{"formula": "Ba3FeSn2O9", "sg": "P-3m1", "case": "at 5 gigapascals", "xc": "r2SCAN", "relative volume variation [%]": -2.972}
{"formula": "La2NiPdZn", "sg": "Imm2", "xc": "HSE12s", "theoretical band gap [eV]": 0.00}